Calculated properties

- Sr2ZrRuO6 [I4/m]: MACE-MPA-0 (machine-learned potential) (remark: doubtful: the cell and its end members may not have kept one structure) mixing enthalpy with respect to I4/mcm SrRuO3 and I4/mcm SrZrO3 -8.045 meV atom⁻¹